Simulation summary

the Ca-Ga-Al compound CaGa3Al (I4mm) was studied in PET-OMat-S (machine-learned potential) (remark: without LO-TO splitting), where its top optical phonon equals 322 cm-1.

Within DFT (PBEsol), La2CuSi2 (lanthanum copper silicide) (C2/m) (remark: without LO-TO splitting) is found to have a top optical phonon of 397 cm-1.

Within MACE-MPA-0 (machine-learned potential), the Pd-Cu compound Pd4Cu5 (I4/mmm) (remark: without LO-TO splitting) is found to have a top optical phonon of 209 cm-1.

Within DFT (PBEsol), MgPtPd4 (Cmmm) (remark: without LO-TO splitting) is found to have a top optical phonon of 280 cm-1.

Within PET-MAD-S 1.6 (machine-learned potential), LaCu2P2 (lanthanum copper phosphide) (I4/mmm) (remark: without LO-TO splitting) is found to have a top optical phonon of 281 cm-1.

Within SevenNet-0+D3(BJ) (machine-learned potential), Sr2ZnPBi (P21/m) (remark: without LO-TO splitting) is found to have a top optical phonon of 360 cm-1.

Within DFT (PBEsol), Au4Ag5In (C2/m) (remark: without LO-TO splitting) is found to have a top optical phonon of 161 cm-1.

Within PET-OMat-S (machine-learned potential), AgZnVO4 (silver zinc vanadium oxide) (I-4) (remark: without LO-TO splitting) is found to have a top optical phonon of 804 cm-1.